Crystal, System, Method, Remark, Harmonic frequency ω [cm-1]
alpha-cristobalite SiO₂ (101) surface carrying 4.9 × 10¹⁴ single silanols/cm², "loss peak (mostly the bend of OH bonded to Al and Si) in the infrared difference spectrum (after less before, reacting groups only, field normal to the surface, 20 cm-1 line width) of the step Al-O-H* + HfCl4 → Al-O-HfCl3* + HCl (earlier: AlMe3 monomer binds at O-H and loses Me as CH4, then H2O replaces the grafted group's Me with OH, releasing CH4 (twice)), computational cell 1.6 nm² in area", r²SCAN+rVV10, such values missed their lab check in r2SCAN+rVV10; the product may have lower forms, 1147